Simulation summary

[MACE-MPA-0 (machine-learned potential)] Ga7P2As2Sb3 (R3m, no. 160): bulk modulus = 55 GPa